DFT results

| crystal | system | functional | remark | result |
|---|---|---|---|---|
| hydroxylated w-ZnO(0001) with a bridging OH coverage of 5.6 nm⁻² | surface O atom (bonded to H and Zn, and to In of the adsorbate; donating an H bond to O; 0.5 Å above the adsorbate-free surface's top heavy atom) beside the adsorbed product of the step O-H* + InMe3 → O-InMe2* + CH4, coverage 0.92 × 10¹⁴ cm⁻² | PBEsol ΔSCF on r²SCAN+rVV10 geometries | its lab check passed, but had no case like this; the slab has an unscreened polarization field; the slab's own field lowers the top's lines by roughly 0.2 eV against the substrate's; the product may have lower forms | O 1s core-level binding energy (CLBE, from the surface's pre-adsorption vacuum level, aligned to one measured peak) 534.12 eV; oxygen 1s core-electron binding energy shift (ΔCEBE) from the same level in the substrate 0.60 eV |
| the reaction CCCH2CH(O)O* → CCCH2CHO* + O* on W(110) | - | harmonic transition-state theory on rev-vdW-DF2 | this method missed its lab check on barriers | base-10 logarithm of the forward reaction rate constant in s⁻¹ at 200 °C 8.4; base-10 logarithm of the forward reaction rate constant in s⁻¹ at 300 °C 9.3; base-10 logarithm of the forward reaction rate constant in s⁻¹ at 400 °C 10.0; log10 kb (s⁻¹ per site, unit coverages) at 300 °C 1.2 |